{"formula": "Fe4Ta2O9", "sg": "Cc", "xc": "r2SCAN+U", "formation energy [eV per atom]": -2.3}
{"formula": "NpSrTl2Br8", "sg": "#10", "xc": "r2SCAN+rVV10", "volume [Å³ per atom]": 38}
{"formula": "Bi3Rh2Mg8", "sg": "#65", "xc": "r2SCAN meta-GGA", "states at Fermi level with spin-orbit coupling [per eV per atom]": 0.34}
{"formula": "Mn3HfP2", "sg": "#12", "xc": "r2SCAN meta-GGA", "electrons per atom (filled shells, Hf 5d)": 3.2, "band centre from the Fermi level (filled shells, Hf 5d) [eV]": -3.14, "electrons per atom (filled shells, Mn 3d)": 5.9, "band centre from the Fermi level (filled shells, Mn 3d) [eV]": -2.46, "electrons per atom (filled shells, P 3p)": 3.8, "band centre from the Fermi level (filled shells, P 3p) [eV]": -5.25}
{"formula": "CoIn2Sn", "sg": "Cmcm", "xc": "r2SCAN meta-GGA", "plasma frequency [eV]": 4.13, "rms Fermi velocity [×10⁵ m/s]": 6.33, "resistivity times mean free path [×10⁻¹⁶ Ω m²]": 20.4, "lowest plasma frequency [eV]": 3.74, "highest plasma frequency [eV]": 4.50, "resistivity times mean free path along best axis [×10⁻¹⁶ Ω m²]": 19.2}
{"formula": "Zn3Co4Ti", "sg": "#139", "xc": "r2SCAN meta-GGA", "quadrupole coupling size (Co) [MHz]": 19.5, "highest NQR line (Co) [MHz]": 3.78}
{"formula": "Ga2Ni3Y", "sg": "#191", "xc": "r2SCAN meta-GGA", "states at the Fermi level [per eV per atom]": 0.47}
{"formula": "NiGeIrO6", "sg": "#163", "xc": "r2SCAN+U shifted to the HSE06 gap", "theoretical onset above band gap [eV]": 0.08, "onset of direct absorption at 10 per μm [eV]": 1.68, "direct absorption at 589 nm [per μm]": 45, "efficiency of an ideal solar cell 0.5 μm thick by direct absorption [%]": 29.8}